{"formula": "gaseous CH3⁺", "case": "singlet, cation of: methyl radical", "xc": "ωB97X-D3(BJ)", "ZPE [eV]": 0.855}
{"formula": "OH-terminated α-Al2O3(0001) with 15.3 bridging OH nm⁻²", "case": "band of the O-H stretch of OH bonded to two Al (the lower in wavenumber of 2 such; 3 modes per cell) at the reacting site before the step O-H* + MoF6 → O-MoF5* + HF, computational cell 1.4 nm² in area", "xc": "r2SCAN+rVV10", "remark": "not checked against measurements", "out-of-plane IR intensity per cell [km/mol]": 23}